Computed values

amorphous SiO2 (low density), reaction Si-O + HCl → Si-Cl + H-O of one molecule with one Si-O bond, at one 1.62 Å bond picked for a low transition state, with the attacked Si bonded to 4 O, and the leaving O to 2 Si at an angle of 123° to the bond / rev-vdW-DF2 on r²SCAN+rVV10 geometries (remark: not checked against measurements; the glass is a bond-switching model) / energy of the molecule beside the bond before it reacts (relative to the free gas and the empty glass) -0.33 eV
amorphous In-Ga-Zn oxide (In:Ga:Zn = 1:4:1), O atom (bonded to 3 Ga at 1.81 to 2.04 Å), defect-free, quenched sample 7 / r2SCAN (remark: such values missed their lab check; a learned potential made the glass) / quadrupole coupling C_Q of ¹⁷O -4.99 MHz / field-gradient asymmetry η 0.89
SiH2CH3 on (CH3)3CN-precovered (2.4 nm⁻²) Si-terminated tetragonal MoSi2(112), 1.65 nm² cell / optB88-vdW//rev-vdW-DF2 (remark: the same calculation in rev-vdW-DF2 missed its lab check on clean surfaces) / formation energy (against CH4(g), SiH4(g) and H2(g)) -0.13 eV
amorphous Ga-Zn oxide (Ga:Zn = 2:1), Ga atom (bonded to 4 O; 3.75 Å from the defect) at an O vacancy holding two H (charge 0; as two H on metals; the missing O was bonded to 2 Ga and 1 Zn; nearest metals Ga at 1.7 Å, Zn at 1.8 Å, Ga at 2.1 Å, Ga at 3.0 Å and Ga at 3.3 Å) / HSE06 on r²SCAN geometries (remark: such values missed their lab check; a learned potential made the glass) / quadrupole coupling C_Q of ⁷¹Ga 10.8 MHz
uncovered Nb(110) surface, reaction WF6 → WF5* + F* (dissociative adsorption), 1.23 nm² cell / r²SCAN+rVV10 (remark: this method missed its lab check on barriers; a structure isn't fully relaxed; other bonds change too) / activation barrier (from the start of the path) 0.05 eV / transition-state energy (relative to the separated reactants) -3.11 eV / reverse barrier 2.37 eV
amorphous In-Ga-Zn-O (In:Ga:Zn = 5:1:3), Zn atom (bonded to 4 O at 1.91 to 1.98 Å), defect-free, quenched sample 5 / r2SCAN (remark: such values missed their lab check; a learned potential made the glass) / quadrupole coupling C_Q of ⁶⁷Zn 13.2 MHz / field-gradient asymmetry η 0.60
4H-carborundum, S(Si), 4H polytype, charge +2, C3v symmetry, local vibrational mode: the 2nd highest of 3, mostly of atoms other than the defect's S, 2-fold degenerate, in a phonon gap / r2SCAN / share of the mode's kinetic energy (on a C 1.80 Å from the defect's S, the highest in share of 4 such) 0.29 / share of the mode's kinetic energy (on a C 1.80 Å from the defect's S, the 2nd highest in share of 4 such) 0.27 / share of the mode's kinetic energy (on a C 1.80 Å from the defect's S, the 3rd highest in share of 4 such) 0.14 / share of the mode's kinetic energy (on the defect's S) 0.08 / share of the mode's kinetic energy (on a C 1.80 Å from the defect's S, the 4th highest in share of 4 such) 0.03
clean rutile SnO2(110), ordered monolayer of the carboxylic acid C12H25NO2 (R-COOH → RCOO* + H*, R = 11-aminoundecyl, H* on a surface anion), 4.66 molecules per nm², 2 per cell / BEEF-vdW on rev-vdW-DF2 geometries (remark: not checked against measurements; sensitive to the slab's thickness; not every molecule is bonded to the surface; protons moved, so the layer isn't quite the equation's product) / reaction energy per molecule (from the uncoated surface and the gas, negative if favourable) -2.23 eV
hafnium zirconate in Pc, F(O)–F(O) center, polar orthorhombic phase, Hf and Zr in alternate (001) planes, charge +1, spin 1/2, on the O site with 1 Hf and 2 Zr at a mean 2.11 Å and the O site with 2 Hf and 1 Zr at a mean 2.11 Å, about C1 symmetry, nucleus: Zr with 7 O at 2.06 to 2.26 Å, 3.42 Å from the atom with the most spin / DD-PBE0 on HSE06 geometries (remark: hardly checked against measurements for such a metal; this charge is never the stable one; much of the isotropic part may be the PAW potential's error; the isotropic part is numerically unsure by about 3 MHz; the orbital term is left out, and may be large; the isotropic part lacks core polarization) / isotropic ⁹¹Zr hyperfine coupling a -15.6 MHz
free-standing single-layer hexagonal BN, one impact of a neutral 25 eV Cl atom, incident along the normal, on a line that passes 0.71 Å from B at the top and 0.73 Å from N at the top, slab at 0 K, at the moment of the greatest force on the projectile / PBEsol on r²SCAN geometries (remark: not checked against measurements; one trajectory, not a mean) / potential energy (relative to the slab at rest and the projectile far away) 10.91 eV
an α-In2Se3-type monolayer of AlInSSe2 (Se-Al-S-In-Se from the bottom), the polar form is the one with its fourfold metal below, lowest form kept from a search in a 1×1 cell, on the polar form's lattice, space group P3m1 / r²SCAN+rVV10 (remark: not checked against measurements; only roughly relaxed, and may have returned to the polar or another known form) / energy relative to the polar form 2.00 meV per 5-atom cell / magnitude of the electrostatic potential step across it 1.60 V / thickness between its outer atomic planes 6.24 Å
amorphous In-Ga-Zn-O (In:Ga:Zn = 3:2:1), In atom (bonded to 5 O and 1 H; to 5 O without the defect; 2.17 Å from the defect) at interstitial H (charge -1; as H on metal; nearest metals In at 1.9 Å, In at 2.2 Å, In at 2.7 Å, In at 2.8 Å and Ga at 2.9 Å) / r2SCAN (remark: such values missed their lab check, which had only other elements; a learned potential made the glass; usually not the lowest form at this charge) / quadrupole coupling C_Q of ¹¹⁵In -188 MHz / field-gradient asymmetry η 0.81
reaction MoCp2Cl2* → MoCpCl2* + (Cp)* on Mo(110) precovered with 9.1 NH per nm², 1.75 nm² cell / r²SCAN+rVV10//rev-vdW-DF2 (remark: the same calculation in rev-vdW-DF2 missed its lab check on clean surfaces' barriers; the layer rearranges into a higher form than its reference, and a lower one may exist; an adsorbed state may be short-lived; the layer has a lower arrangement that the search missed; only an estimate, as no saddle converged) / activation barrier from the adsorbed reactant 0.46 eV
wurtzite gallium mononitride in P6_3mc, O(N)–F(i) center, charge 0, Cs symmetry, local vibrational mode: the 4th highest of 5, in a phonon gap / r2SCAN / share of the mode's kinetic energy (on the defect's O) 0.80 / share of the mode's kinetic energy (on a Ga 2.00 Å from the defect's O, the higher in share of 2 such) 0.04 / share of the mode's kinetic energy (on a Ga 2.00 Å from the defect's O, the lower in share of 2 such) 0.04 / share of the mode's kinetic energy (on the defect's F) 0.03 / angle of the motion from the c axis (for the defect's O) 90 degrees
(111) face of germanium capped with hydrogen atoms, neutral S atom on Ge's site, 1.25 nm² cell / rev-vdW-DF2//r²SCAN+rVV10 (remark: r2SCAN+rVV10 missed its lab check) / segregation energy from the eighth atomic layer to the top atomic layer, with that site's H gone to the gas as ½ H2 (negative if favourable) -1.19 eV
Si(110) with an on-top H monolayer (one per top Si) plus an additional 1.6 HCl per nm², recoil ejection of SiHCl2 from the surface, kick along the outward normal to the group SiHCl2 as a whole, which has 1 Si-Si bond to the surface and whose Si lies 1.09 Å below the highest atom, 1.25 nm² cell at 0 K / r²SCAN+rVV10 on r²SCAN geometries (remark: the same calculation in r2SCAN missed its lab check on differences between elements' cohesive energies) / frozen-atom removal energy (to take neutral SiHCl2 far away with every atom frozen) 3.06 eV